Simulation summary

At the PBEsol level, Be2ZnSe2Te (space group I-4m2) shows a calculated lowest direct band-gap energy E_dir of 2.164 eV.